DFT results

RPA@r2SCAN predicts that orthorhombic CuPt2Ta (Pmmm) has a formation energy of -0.54 eV atom⁻¹.
PBEsol gives orthorhombic LaGe (lanthanum monogermanide) (Pnma) a formation energy of -0.87 eV atom⁻¹.